DFT results

Task: estimate the HSE06 on r2SCAN+rVV10 geometries result for w-Al$_{0.75}$Sc$_{0.25}$N:(Ti,C) with Ti substituting 8.33% of cations and C substituting 8.33% of anions (σ = 0, Al$_{32}$Sc$_{12}$Ti$_{4}$C$_{4}$N$_{44}$ SQS (one configuration), lowest path found for P reversal of 48 f.u., no constraint on the path) (remark: not checked against measurements).
Answer: energy barrier for polarization reversal 64.1 meV per formula unit

Task: estimate the r2SCAN with half a core hole result for the O atom (of those within 4 Å) whose 1s level changes most at an O vacancy (charge +2) in amorphous In-Ga-Zn oxide (In:Ga:Zn = 5:1:6) (remark: such values missed their lab check; a learned potential made the glass; some sites aren't minima in HSE06; some sites include a lasting rearrangement of the glass).
Answer: onset energy E$_{onset}$ of the O K absorption edge at 0.25 Mb (average of the 5 sites with a first coordination shell of 1 In, 1 Ga and 2 Zn, 1 eV broadening, calibrated against the measured ZnO peak) 531.57 eV, O K-edge absorption onset averaged over the 5 sites bonded to 1 In and 3 Zn (0.25 Mb threshold, 1 eV broadening, calibrated to the measured ZnO peak) 531.42 eV, site-averaged O K-edge XANES centroid (28 sites, range 528–548 eV, broadening 1 eV, aligned to the experimental ZnO peak) 538.48 eV, O K-edge absorption centroid (528–548 eV, 1 eV broadening, calibrated to the measured ZnO peak, minimum over 28 sites) 537.78 eV, highest of 28 site-resolved oxygen K-edge absorption centroids (taken from 528 to 548 eV, spectra broadened by 1 eV and calibrated to the experimental ZnO peak) 539.19 eV and 1σ spread of the O K-edge absorption centroid over 28 sites 0.31 eV

Q: What does rev-vdW-DF2 give for a bilayer of BiTeCl (Te-Bi-Cl from the bottom) on BiTeCl (Cl-Bi-Te from the bottom) in AcB AcB stacking (sites lettered from the bottom, anions in capitals) (remark: not checked against measurements)?
A: The rigid-layer shear mode frequency is 16.3 cm^-1 and the interlayer breathing frequency ω$_{LB}$ in the rigid-layer model is 23.2 cm^-1.

Q: What does ωB97M-V/SMD//B3LYP-D4 give for Y-O bond breaking by HF(aq) in Y$_{2}$O$_{3}$ modeled as an Y(OH)F(H$_{2}$O)-OY(OH)$_{2}$(H$_{2}$O) cluster (with 3 extra explicit water molecules and 1 M etchant, route where the new group first attaches to the metal) (remark: this method missed its lab check; includes the metal's uptake of water; the metal may hold too few waters; forms with a further bridge, which can be much lower, were left out)?
A: The electronic energy of transition state 1 (yttrium–fluorine bond formation) referenced to the infinitely separated reactants is -166.1 kJ mol⁻¹, the relative electronic energy of the intermediate with the bond uncleaved and a new ligand other than water at the metal center (separated reactants = 0) is -208.4 kJ mol⁻¹ and the electronic energy of the second saddle point (Y-O breaking) relative to the separated-reactant asymptote is -159.9 kJ mol⁻¹.

Task: estimate the transition-state theory on r2SCAN+rVV10 result for a single Al adatom on Au(111) under 3% of biaxial tension (remark: not checked against measurements; the adatom is metastable, as it's lower once it enters or rearranges the surface; the prefactor is assumed, and may be tenfold off; only a scale, as the barrier is under 3 kT).
Answer: surface exchange rate per path for the adatom at 25 °C 2.9e+11 s⁻¹, surface exchange rate per path for the adatom at 100 °C 5.3e+11 s⁻¹, surface exchange rate per path for the adatom at 250 °C 1e+12 s⁻¹ and surface exchange rate per path for the adatom at 400 °C 1.5e+12 s⁻¹

Q: What does rev-vdW-DF2 give for the reaction CH3CH2OH* → CH3CHOH* + H* on Ru(0001) precovered with 1.9 (MeCp) per nm² (1.59 nm² cell)?
A: The stretched C-H bond length in the TS geometry (bond breaking) is 1.53 Å, the TS imaginary mode frequency with a frozen slab (absolute value) is 898 cm^-1, the net Bader charge of the adsorbate at the transition state is -0.20 e and the zero-point energy contribution to the forward activation barrier is -0.18 eV.

Q: What does transition-state theory on RPBE//r2SCAN+rVV10 give for the reaction O-AlMe2* + H2O → O-AlMe(OH)* + CH4 (co-reactant's ligand exchange; following O-H* + AlMe3 → O-AlMe2* + CH4; the grafted Al is bonded to two O and one OH of the surface) on hydroxylated monoclinic HfO2(001), with 7.6 bridging OH per nm² (1.06 nm² cell) (remark: r2SCAN+rVV10 missed its lab check on barriers; the barrier may be largely the molecule's release from another site; this method's largest rise lies between other states)?
A: The log10(k/s⁻¹) from the adsorbed state at 400 °C is 6.0.

Task: estimate the one-shot HSE06 on r2SCAN+rVV10 orbitals and geometries result for a free-standing (100) film of 6 cation layers cut from antipolar orthorhombic (Pbca) Hf0.5Zr0.5O2 (indexed on a 10.0 × 5.2 × 5.1 Å cell, Hf and Zr in alternate planes, with 1 × (O added as a peroxide) on each face per 27 Å² cell) (remark: not checked against measurements; the k-mesh can miss a band edge).
Answer: VBM depth below the mean vacuum level of the two faces 8.10 eV, EA (average of both surfaces) 2.66 eV and calculated band gap (counting any surface states) 5.44 eV

Q: What does DD-PBE0 on HSE06 geometries give for Tc on Ga's site in β-Ga2O3 (C2/m) (charge +3, spin 1/2, on the Ga site with 4 O at a mean 1.84 Å, about Cs symmetry, nucleus: Ga with 6 O at 1.91 to 2.20 Å, 3.49 Å from the atom with the most spin, mean of 2 alike) (remark: the isotropic part lacks core polarization)?
A: The isotropic hf interaction constant a of ⁶⁹Ga is 2.16 MHz and the dipolar hyperfine coupling T(⁶⁹Ga) (A∥ = A$_{iso}$ + 2T) is 0.45 MHz.

Q: What does transition-state theory with Eckart tunneling on ωB97M-V//ωB97X-D3(BJ) give for the homogeneous gas reaction in which PtCl₂(CO)₂ oxidatively adds Cl₂ to afford PtCl₄(CO)₂ (remark: this method missed its lab check on rates; spin-contaminated; may be far slower at low pressure)?
A: The log10 of the per-collision reaction probability at 100 °C in the high-pressure limit is -33.6, the log10 of the per-collision reaction probability at 200 °C in the high-pressure limit is -27.4, the log10 of the per-collision reaction probability at 300 °C in the high-pressure limit is -23.3 and the log10 of the per-collision reaction probability at 400 °C in the high-pressure limit is -20.4.

Task: estimate the r2SCAN meta-GGA result for interstitial Co in monoclinic ZrO2 (P21/c) (in the lowest form on its migration path) (remark: a rival form or path lies close; not checked against measurements).
Answer: trace of the relaxation volume tensor for q = +2, E$_{F}$ at the VBM 5.5 Å3 and trace of the relaxation volume tensor for q = +2, E$_{F}$ at the CBM 5.7 Å3

Task: estimate the DD-PBE0 result for the molecular O$_{2}$ interstitial defect in amorphous GaZnO (Ga/Zn = 1/2) (remark: a learned potential made the glass; not checked against measurements, and a related check on crystals missed).
Answer: SD of ε(0/-2) over sites next to voids 0.12 eV, SD of ε(0/-1) over sites next to voids 0.23 eV and SD of ε(-1/-2) over sites next to voids 0.11 eV

Q: What does HSE06 ΔSCF on r2SCAN+rVV10 geometries give for an O atom (in C2H5O; bonded to C, and to Al of the surface; accepting an H bond from O) of reacted EtOH (split into C2H5O (on Al) and H (on O)) on bare amorphous Al2O3 (coverage 0.90 per nm²) (remark: not checked against measurements; one small patch, and a learned potential made the glass; other products may be lower)?
A: The core-level O 1s binding-energy shift relative to O bonded to H and C in gaseous EtOH is -1.75 eV.

Task: estimate the HSE06 (partly with r2SCAN force constants) + T-matrix and Boltzmann transport result for a C$_{Zn}$ center in zinc-blende ZnSe (F-43m, No. 216) (charge state q = 0) (remark: the same calculation in r2SCAN missed its lab check; from a small supercell, whose images affect the defect strongly).
Answer: defect density threshold for 10% suppression of κ$_{ph}$ at T = 300 K 5e+18 per cm³ and defect density threshold for 50% suppression of κ$_{ph}$ at T = 300 K 9.5e+19 per cm³

Task: estimate the HSE06 hybrid DFT result for interstitial H (charge 0; as H on metal; nearest metals Zn at 2.0 Å, Ga at 2.1 Å, Ga at 2.6 Å, Ga at 2.9 Å and Ga at 3.2 Å) in amorphous indium gallium zinc oxide with an atomic ratio of In:Ga:Zn = 1:4:1 (remark: not checked against measurements; a learned potential made the glass).
Answer: −U/2 with U = E(q+1) + E(q−1) − 2E(q), positive if this form is never stable, counting only the hydride at -1 2.25 eV

Q: What does RPBE//rev-vdW-DF2 give for the reaction between surface-bound RuF₅ and Al that leaves RuF₄ and AlF adsorbed on a RuAl(110) surface terminated by both aluminum and ruthenium (remark: the top lies below the separated reactants or products)?
A: The activation barrier with respect to the separately adsorbed reactants is -0.03 eV.